Calculated properties

[r2SCAN+rVV10] clean TiN(100), reaction [C8H17O3P]H* + MoCl5 → [C8H17O3P]MoCl4* + HCl at a full inhibitor layer of octylphosphonic acid (bound by OctPO3H2 → PC8H18O3* + ½ H2; 5.0 per nm²), less one molecule per cell,, 1.78 nm² supercell (remark: not checked against measurements; an unconfirmed saddle; the adsorbed precursor is ionized, so this holds only at about one per cell): activation barrier from the adsorbed state = 1.05 eV
[optB88-vdW//r2SCAN+rVV10] amorphous HfO2 with 6.7 OH per nm², reaction C2H6ClOSi* + H* → C2H7ClOSi at a full inhibitor layer of dichlorodimethylsilane (bound by SiMe2Cl2 + H* → SiC2H6Cl* + HCl; 3.3 per nm²), 1.19 nm² cell (remark: r2SCAN+rVV10 missed its lab check on layers' densities and losses; one patch of a glass that a learned potential made; the saddle may be that of another motion): activation energy = 0.58 eV, largest barrier from a minimum on the path itself = 0.77 eV
[rev-vdW-DF2//r2SCAN+rVV10] β-Si3N4(0001) with 6.0 OH and 6.0 NH per nm², carrying the product of O-H* + Mo(MeCp)(CO)2(NO) → O-Mo(CO)2(NO)* + MeCpH, reaction Mo(CO)2(NO)* + H2 → Mo(CO)(NO)(H2)* + CO, 1.50 nm² cell (remark: not checked against measurements; a higher saddle may lie on the way; the precursor's own reaction is doubtful; the saddle may be that of another motion; the slab has a lower form): activation barrier from the adsorbed state = 1.34 eV, E_TS relative to the separated reactants = 1.16 eV
[optB88-vdW//r2SCAN+rVV10] SiOCH, modeled as methylated amorphous SiO2 with 2.8 Si-CH3 and 1.4 OH per nm², reaction C3H9Si* + HNMe2 → C5H15NSi + H* (HNMe2 = dimethylamine) at a full inhibitor layer of (dimethylamino)trimethylsilane (bound by SiMe3(NMe2) + H* → SiC3H9* + C2H7N; 0.7 per nm²), 1.45 nm² supercell (remark: r2SCAN+rVV10 missed its lab check on layers' densities and losses; a higher saddle may lie on the way; one patch of a glass that a learned potential made; the slab may have a lower form): activation barrier from the adsorbed state = 1.06 eV, E_TS relative to the separated reactants = 0.60 eV